Computed values

- ordered In2.5Ga0.5S4 [I-4], neutral V_In defect (6-fold site), 28-atom cell: DFT-LDA density of states within about 0.4 eV of the Fermi level 0.115 states/eV per atom
- N3 Sc4 Zn1 [P6_3/mmc]: DFT (PBEsol) bulk modulus 136 GPa
- K1 Rb1 Se5 [Cm], (010) surface plane, 8.4 Å film: DFT (PBEsol) ionization potential 4.41 eV
- Ga3 V1 Zn3 [R-3m], neutral Zn_V defect, 28-atom cell, from the pure elements: MS-B86bl (remark: doubtful: it includes the strain energy of another functional's geometry) formation energy 2.57 eV
- Cr1 N4 Nb1 Ti2 [P2/m]: hybrid DFT (HSE06) calculated band gap 0.00 eV
- Cu1 Pt1 Zr4 [P4/mmm], neutral Pt_Zr defect (14-fold site), 24-atom cell: hybrid DFT (HSE06) density of states within about 0.4 eV of the Fermi level 0.609 states/eV per atom
- Ti3InS6 [R-3]: BEEF-vdW (remark: doubtful) density of states within about 0.4 eV of the Fermi level 0.428 states/eV per atom
- Fe3 Ga1 Ta2 [P6_3/mmc], Al_Ga defect, 1 in 6: DFT (r2SCAN) density of states within about 0.4 eV of the Fermi level 0.672 states/eV per atom, spin polarisation near the Fermi level 46.63 %, net spin moment of the cell 30.71 μB, largest spin moment on one atom 2.074 μB
- TaSbO5 [Pmc21]: MACE-MPA-0+D3(BJ) (machine-learned potential) (remark: doubtful) shear modulus (Hill average) 79.74 GPa, Young's modulus (Hill average) 209.7 GPa, highest zone-centre vibration of the computed cell 914.2 cm⁻¹, Poisson's ratio (Hill average) 0.315, longitudinal speed of sound in a polycrystal 6.760 km/s, transverse speed of sound in a polycrystal 3.515 km/s
- Cs1 F3 Na2 [Immm]: HSE12s calculated smallest direct gap 8.157 eV
- La1 Ni2 Zn5 [Immm], (010) surface plane, 3.6 Å film: r2SCAN+rVV10 surface energy 1.44 J/m²
- BaCaMg [I4mm], Ag substituting for Mg, 1 in 9: BEEF-vdW (remark: doubtful: it includes the strain energy of another functional's geometry) substitution energy -0.42 eV